We ran r²SCAN on cubic BN (F-43m) with a 1.56% Ge fraction on the N sublattice (1.3×10²¹ cm⁻³) (neutral dopants in a periodic supercell, lattice constants fixed at the undoped r2SCAN values, 3m site symmetry, without SOC) (remark: not checked against measurements; another form is close in energy, and other methods may prefer it) and found that its calculated mean energy of the second-lowest minority-spin Ge p level in the gap (above the valence band edge) is 2.78 eV, its calculated bottom of the second-lowest minority-spin Ge p level in the gap (above the valence band edge) is 2.63 eV, its calculated top of the second-lowest minority-spin Ge p level in the gap (above the valence band edge) is 3.01 eV, its filling of the second-lowest minority-spin Ge p level in the gap is 0.0 % and its share on Ge of the second-lowest minority-spin Ge p level in the gap is 36 %.